First-principles data

According to r²SCAN+rVV10, PuPb2KBr8 (P2/m) has a [101]-direction electron mass of 2.1 m_e. At the r2SCAN meta-GGA level, RuSbAs (Pmn21) shows an electron effective mass along [010] of 0.51 m_e, an effective mass of electrons along the crystallographic a axis of 0.75 m_e and a conduction-band effective mass along c of 2.0 m_e. At the r²SCAN+rVV10 level, Ga2ZnS4 (R-3m) shows an electron effective mass in the ab plane of 0.20 m_e and a conduction-band effective mass along c of 0.33 m_e. According to r²SCAN+rVV10, BaK2SbH (P4/mmm) has an electron effective mass in the ab plane of 0.45 m_e and a conduction-band effective mass along c of 0.41 m_e.